Calculations on a Mo_W center in ThWB₄ (Cmmm) (1 of 4 replaced) with DFT-r2SCAN yield an electronic DOS in a window of about ±0.4 eV centered on the Fermi energy of 0.310 states/eV per atom.